Computed values

Ba6ZrS8 (Fm-3m), at 300 K / r²SCAN+rVV10 / median mean free path of heat carriers: 81 nm / median v<sub>g</sub> (heat carriers): 2.1 km s⁻¹ / median lifetime of the phonons responsible for heat conduction: 30 ps
Sc<sub>2</sub>Se<sub>3</sub> (R-3m), at 300 K / r²SCAN+rVV10 / median mean free path of heat carriers: 29 nm / median v<sub>g</sub> (heat carriers): 2.3 km s⁻¹ / median lifetime of the phonons responsible for heat conduction: 12 ps